First-principles data

a (001)-oriented PdNi2P surface in #63 (film 9.7 angstroms in thickness) was studied in PBEsol+DMFT, where its long-time d-shell moment in the paramagnet (maximum over sites) equals 0.131 μ_B, its max. d-shell μ_inst equals 0.992 μ_B and its quasiparticle mass renormalization equals 1.391. Neutral antisite Au on the In sublattice (site 1 of 2) in Zr4AuIn3 in #123 (32-atom supercell, referenced to the pure elements) was studied in LDA (remark: doubtful: it includes the strain energy of another functional's geometry), where its defect formation enthalpy ΔH_f equals -0.02 eV. a (11-20)-oriented InAlSbAs surface in #156 (film 17.3 angstroms in thickness) was studied in LDA (remark: doubtful: it includes the strain energy of another functional's geometry), where its surface energy γ equals 0.60 J/m2. Within PBEsol, a (100)-oriented SrTiIr surface in #129 (film 8.6 angstroms in thickness) is found to have a vacuum work function of 3.08 eV.